Simulation summary

* Si–Ge bond cleavage in SiH(GeH$_3$)(SiH$_3$)-GeH$_3$ (a cluster model of SiGe) by OH⁻ in aqueous solution, 3 further explicit waters, etchant at 1 mol/L, associative path: ωB97M-V/SMD//B3LYP-D4 (remark: this method missed its lab check; no saddle was found, so a constrained structure stands in for it) electronic energy of the second transition state relative to the separated reactants (Si-Ge breaks) -41.2 kJ/mol